Simulation summary

formula; system; method; remark; result
hydroxylated (101) face of α-cristobalite SiO2 with 4.9 OH nm⁻² present as single silanols; band of the symmetric Al-C stretch of CH3 bonded to Al (one mode per cell) at the reacting site after the step Hf-O-H* + AlMe3 → Hf-O-AlMe2* + CH4 (earlier: HfCl4 binds at O-H and loses Cl as HCl, then H2O replaces the grafted group's Cl with OH, releasing HCl (three times)), simulation cell of 1.6 nm²; GGA-PBEsol; the product may have lower forms; mean length of the stretching bonds 1.972 Å
clean Mo(110); "band of the symmetric Mo-N stretch of N bonded to C and three Mo (mixed with the motion of the slab's own bonds; one mode per cell) at the reacting site after the step NMe2* → NMe* + CH3* (earlier: NMe2 is adsorbed alone), simulation cell of 1.1 nm²"; rev-vdW-DF2; the product may have lower forms; mean length of the stretching bonds 2.107 Å
bare Rh(111); band of the antisymmetric C-H stretch of CH3 bonded to N (2 modes per cell) at the reacting site before the step NMe2* + H* → HNMe2 (earlier: HNMe2 dissociates at a bond to H), 1.0 nm² cell; GGA-PBEsol; -; mean length of the stretching bonds 1.108 Å
NH2/H-terminated Si(100)-(2×1) (one of each per dimer, all NH2 on the same side of the dimer row); "band of the symmetric Si-N stretch of NH bonded to two Si (mixed with the rock of CH3 bonded to Si; Si-C stretch of CH3 bonded to Si; one mode per cell) at the reacting site after the step N-H* + SiMe3(NMe2) → N-SiMe3* + HNMe2, simulation cell of 1.2 nm²"; GGA-PBEsol; the product may have lower forms; mean length of the stretching bonds 1.738 Å
aminated monoclinic HfO2(001) covered with bridging NH2 (3.8 per nm²) and bridging OH (3.8 per nm²); "band of the O-H stretch of hydrogen-bonded OH bonded to two Hf (the higher in wavenumber of 2 such; one mode per cell) at the reacting site after the step N-H* + MoO2Cl2 → N-MoO2Cl* + HCl, simulation cell of 1.1 nm²"; rev-vdW-DF2; the product may have lower forms; mean length of the stretching bonds 1.018 Å
β-Si3N4(10-10) with 4.5 NH2 and 4.5 NH per nm²; "band of the symmetric C-H stretch of CH3 bonded to N (the lower in wavenumber of 2 such; one mode per cell) at the reacting site after the step N-H* + Hf(NMe2)4 → N-Hf(NMe2)3* + HNMe2, 1.3 nm² cell"; rev-vdW-DF2; the product may have lower forms; mean length of the stretching bonds 1.117 Å
2×1 reconstruction of clean Si0.5Ge0.5(001); band of the Si-H stretch of SiH2 bonded to C and Si (2 modes per cell) at the reacting site after the step SiH3CH3(g) → SiH2CH3* + H* (at the two atoms of one dimer (bare Si and bare Si)), simulation cell of 2.5 nm²; rev-vdW-DF2; the product may have lower forms; mean length of the stretching bonds 1.501 Å
Ru(0001) with 0.25 ML of O in hcp hollows, (2×2); band of the symmetric N-C stretch of CH3 bonded to N (4 modes per cell) at the reacting site after the step Ti(NMe2)4 → Ti(NMe2)3* + NMe2*, simulation cell of 1.0 nm²; rev-vdW-DF2; the product may have lower forms; mean length of the stretching bonds 1.462 Å
Ir(111) with fcc-site O at one-quarter-monolayer coverage in a (2×2) arrangement; "band of the C-C stretch of CH3 bonded to C (mixed with the rock of CH3 bonded to C; bend of CH bonded to two C and Ru; one mode per cell) at the reacting site after the step Ru(EtCp)2 → C14H17Ru* + H* (Ru(EtCp)2 dissociates at a C-H bond of an ethyl's CH3), simulation cell of 1.0 nm²"; GGA-PBEsol; the product may have lower forms; mean length of the stretching bonds 1.519 Å
AlN(10-10) with 1 ML NH2 atop surface Al and 1 ML H atop surface N (one per site); band of the symmetric Hf-N stretch of NH2 bonded to Hf (one mode per cell) at the reacting site before the step N-H* + N-Hf(NH2)3* → (N)2Hf(NH2)2* + NH3 (earlier: HfCl4 binds at N-H and loses Cl as HCl, then NH3 replaces the grafted group's Cl with NH2, releasing HCl (three times)), simulation cell of 0.9 nm²; GGA-PBEsol; another conformer than in r2SCAN+rVV10; mean length of the stretching bonds 2.061 Å
amorphous InGaZnO4 surface with 6.9 OH groups per nm²; band of the O-H stretch of hydrogen-bonded OH bonded to Ga and In (one mode per cell) at the reacting site after the step O-ZrCl3* + H2O → O-ZrCl2(OH)* + HCl (earlier: ZrCl4 binds at O-H and loses Cl as HCl), simulation cell of 1.2 nm²; GGA-PBEsol; "one small patch, and a learned potential made the glass; other bonds also changed, which the equation doesn't show; the product may have lower forms"; mean length of the stretching bonds 1.007 Å
hydroxylated hexagonal La2O3(0001), with 10.0 OH per nm²; "band of the antisymmetric La-O stretch of OH bonded to three La (mixed with the bend of OH bonded to three La; one mode per cell) at the reacting site before the step O-H* + SiMe3(NMe2) → O-SiMe3* + HNMe2, 1.2 nm² cell"; r²SCAN+rVV10; one of several forms of this termination; "mean length of the stretching bonds 2.488 Å; Cartesian force constant between the bond's two atoms (along the bond) 2.6 eV/Å²"
hydroxylated monoclinic ZrO2(-111), with 4.5 bridging OH per nm²; "band of the Zr-O stretch of O bonded to Mo and Zr (mixed with the antisymmetric Zr-O stretch of O bonded to Mo and three Zr; Mo-O stretch of O bonded to Mo and three Zr; one mode per cell) at the reacting site after the step O-H* + MoO2Cl2 → O-MoO2Cl* + HCl, 1.3 nm² cell"; r²SCAN+rVV10; the product may have lower forms; "mean length of the stretching bonds 2.243 Å; Cartesian force constant between the bond's two atoms (along the bond) 1.8 eV/Å²"